(11-20)-oriented hexagonal RbZnP surface [P-6m2], 6.1 Å thin film by DFT (LDA) => ionization potential (IP) 3.69 eV
WMoVSe6 [Cm], sheet, 2 layers by r²SCAN+D3(BJ) => ionization potential (IP) 5.29 eV
monoclinic PbSnSSe [Pm], 2D form, N = 2 layers by DFT (r2SCAN) (remark: doubtful) => ionization potential (IP) 5.15 eV
RbSrCl3 [Pnma], (001) surface, 7.6 Å film by DFT-PBEsol => ionization potential (IP) 6.66 eV
(10-11)-oriented trigonal Hf₂CN₄ surface [P-3m1], 11.3 Å thin film by hybrid DFT (HSE06) => ionization potential (IP) 6.22 eV
(101)-oriented tetragonal AuAlS₂ surface [P4₂/m], 8.3 Å thin film by mTASK => ionization potential (IP) 6.52 eV
magnesium tin nitride, (100)-oriented slab, t_film ≈ 9 Å, surface ∥ parent {10-10}_hex by MGGAC => ionization potential (IP) 5.01 eV
Zn2SiF8 [C2/m], (001) surface, 8.5 Å film by r²SCAN+D3(BJ) => ionization potential (IP) 8.77 eV
(11-20)-oriented rhombohedral CsO₃Br surface [R3m], 16.1 Å thin film by r²SCAN+D4 => ionization potential (IP) 6.85 eV
(100)-oriented tetragonal BeCd₃S₄ surface [I-42m], 8.4 Å thin film by HSEsol => ionization potential (IP) 6.71 eV
(001)-oriented monoclinic Rb₂MoO₂S₂ surface [C2/c], 4.2 Å thin film by r²SCAN+SOC => ionization potential (IP) 5.75 eV
Ti2Pt2GaSb [I-42d], (110) surface, 10.7 Å film by TASK => ionization potential (IP) 3.85 eV
orthorhombic InGaSe₃ [Cmc2₁], 2D form, 1-layer-thick film by N12 => ionization potential (IP) 5.84 eV
(101)-oriented tetragonal Cu₂ZnCl₄ surface [I-42m], 14.2 Å thin film by hybrid DFT (HSE06) => ionization potential (IP) 6.77 eV
K2VBr6 [C2/m], (110) surface, 11.7 Å film by HISS (remark: doubtful: this k-mesh is coarse for a metal) => ionization potential (IP) 7.55 eV
(101)-oriented scheelite-type lutetium vanadate surface [I4₁/a], 4.5 Å thin film by AM05 => ionization potential (IP) 6.84 eV
trigonal Mg₂Al₂Se₅ [P-3m1], 2D form, 1-layer-thick film by rev-vdW-DF2 => ionization potential (IP) 5.11 eV
KZnP, (11-20) film, about 10 Å thick (on the ordered crystal's own axes) by DFT (r2SCAN) => ionization potential (IP) 3.69 eV
NaLiO2 [P63/mmc], (11-20) surface, 6.6 Å film by hybrid DFT (HSE06) => ionization potential (IP) 4.65 eV
(010)-oriented monoclinic Hg₂Zn₂S₃Se surface [Cm], 6.0 Å thin film by DFT (r2SCAN) => ionization potential (IP) 6.11 eV
monoclinic BiSb₂GaSe₆ [Cm], 2D form, N = 2 layers by DFT (LDA) (remark: doubtful) => ionization potential (IP) 5.69 eV
CaBi2S4, neutral S vacancy (6-fold site) in a sheet, 28-atom cell by hybrid DFT (HSE06) (remark: doubtful) => ionization potential (IP) 5.36 eV
(010)-oriented orthorhombic InGaPAs surface [Pmm2], 10.2 Å thin film by DFT-PBEsol => ionization potential (IP) 4.87 eV
(100)-oriented monoclinic KTlS surface [P2₁/m], 11.1 Å thin film by vdW-DF3-opt1 => ionization potential (IP) 3.60 eV
(100)-oriented orthorhombic AlB₂PAs₂ surface [Imm2], 8.8 Å thin film by DFT (r2SCAN) => ionization potential (IP) 5.60 eV
(11-20)-oriented trigonal Ba₂SnTe₃ surface [P-3m1], 11.9 Å thin film by hybrid DFT (HSE06) => ionization potential (IP) 4.06 eV
(100)-oriented tetragonal Ba₂YO₃F surface [P4/nmm], 10.8 Å thin film by TM => ionization potential (IP) 3.51 eV
(10-10)-oriented hexagonal NaSrBi surface [P-62m], 21.6 Å thin film by sX-LDA => ionization potential (IP) 3.18 eV
LiGaSi2O6 [C2/c], (001) surface, 5.0 Å film by DFT-PBEsol => ionization potential (IP) 6.34 eV
AuPS₂, neutral phosphorus-site vacancy (V_P) in a sheet, supercell of 32 atoms by N12-SX (remark: doubtful) => ionization potential (IP) 5.83 eV
(010)-oriented monoclinic zinc tungsten oxide surface [P2₁/c], 9.3 Å thin film by hybrid DFT (HSE06) => ionization potential (IP) 8.63 eV
(100)-oriented baddeleyite-type hafnium dioxide surface, 15.1 Å thin film by sX-LDA => ionization potential (IP) 8.60 eV